- botallackite (Cu₂(OH)₃Cl): r2SCAN+U+rVV10 n(Cu 3d) per atom summed over filled states 9.2, centre of gravity of the occupied Cu 3d states with respect to the top of the valence band -3.48 eV, n(O 2p) per atom summed over filled states 5.1, centre of gravity of the occupied O 2p states with respect to the top of the valence band -4.16 eV, n(H 1s) per atom summed over filled states 0.3, centre of gravity of the occupied H 1s states with respect to the top of the valence band -6.49 eV
- Nb₉Pt₄Ge in I4/mcm: DFT (r2SCAN) n(Nb 4d) per atom summed over filled states 4.2, centre of gravity of the occupied Nb 4d states with respect to the Fermi energy -2.25 eV, n(Pt 5d) per atom summed over filled states 8.7, centre of gravity of the occupied Pt 5d states with respect to the Fermi energy -4.44 eV, n(Ge 4s) per atom summed over filled states 1.2, centre of gravity of the occupied Ge 4s states with respect to the Fermi energy -9.63 eV
- Cs₂SiSe₃ in C2/m: r2SCAN+rVV10 n(Cs 5p) per atom summed over filled states 6.0, centre of gravity of the occupied Cs 5p states with respect to the top of the valence band -7.83 eV, n(Si 3p) per atom summed over filled states 2.3, n(Se 4p) per atom summed over filled states 4.8, centre of gravity of the occupied Se 4p states with respect to the top of the valence band -1.54 eV
- Mg₄CuGa in C2/c: DFT (r2SCAN) n(Cu 3d) per atom summed over filled states 9.8, centre of gravity of the occupied Cu 3d states with respect to the Fermi energy -3.51 eV, n(Ga 4s) per atom summed over filled states 1.7, centre of gravity of the occupied Ga 4s states with respect to the Fermi energy -6.24 eV, n(Ga 4p) per atom summed over filled states 3.7, centre of gravity of the occupied Ga 4p states with respect to the Fermi energy -2.42 eV
- Li4DyTm3S8 in R-3m: DFT (r2SCAN) n(Dy 5d) per atom summed over filled states 1.9, n(Tm 5d) per atom summed over filled states 1.8, n(S 3p) per atom summed over filled states 4.9, centre of gravity of the occupied S 3p states with respect to the top of the valence band -1.84 eV
- NiZn₂Ga in P6₃/mmc: DFT (r2SCAN) n(Ni 3d) per atom summed over filled states 9.0, centre of gravity of the occupied Ni 3d states with respect to the Fermi energy -2.11 eV, n(Zn 3d) per atom summed over filled states 10, centre of gravity of the occupied Zn 3d states with respect to the Fermi energy -7.56 eV, n(Ga 4s) per atom summed over filled states 1.5, centre of gravity of the occupied Ga 4s states with respect to the Fermi energy -6.92 eV
- Ag6ScF12 in R-3: DFT (r2SCAN) n(Ag 4d) per atom summed over filled states 9.6, centre of gravity of the occupied Ag 4d states with respect to the Fermi energy -2.03 eV, n(Sc 3d) per atom summed over filled states 1.0, centre of gravity of the occupied Sc 3d states with respect to the Fermi energy -4.65 eV, n(F 2p) per atom summed over filled states 5.7, centre of gravity of the occupied F 2p states with respect to the Fermi energy -4.15 eV
- LaMn₃Sc₄O₁₂ in Im3̄: r2SCAN+U n(La 5d) per atom summed over filled states 1.1, centre of gravity of the occupied La 5d states with respect to the top of the valence band -2.32 eV, n(La 4f) per atom summed over filled states 0.2, centre of gravity of the occupied La 4f states with respect to the top of the valence band -1.35 eV, n(Mn 3d) per atom summed over filled states 4.9, centre of gravity of the occupied Mn 3d states with respect to the top of the valence band -2.98 eV
- Cr₅GeB₂ in I4/mcm: DFT (r2SCAN) n(B 2p) per atom summed over filled states 2.6, centre of gravity of the occupied B 2p states with respect to the Fermi energy -4.41 eV
- Y6C2PTe3 in C2/m: DFT (r2SCAN) n(Y 4d) per atom summed over filled states 1.9, n(C 2p) per atom summed over filled states 3.4, centre of gravity of the occupied C 2p states with respect to the Fermi energy -2.01 eV, n(P 3p) per atom summed over filled states 4.0, centre of gravity of the occupied P 3p states with respect to the Fermi energy -3.11 eV, n(Te 5s) per atom summed over filled states 1.6
- ScAuGa₂ in Cmcm: DFT (r2SCAN) n(Ga 4p) per atom summed over filled states 2.5, centre of gravity of the occupied Ga 4p states with respect to the Fermi energy -3.88 eV
- Sc₆Se₂S in P2₁/c: DFT (r2SCAN) n(Sc 3d) per atom summed over filled states 2.0, centre of gravity of the occupied Sc 3d states with respect to the Fermi energy -1.64 eV, n(Se 4p) per atom summed over filled states 4.7, centre of gravity of the occupied Se 4p states with respect to the Fermi energy -5.17 eV, n(S 3p) per atom summed over filled states 4.7, centre of gravity of the occupied S 3p states with respect to the Fermi energy -5.41 eV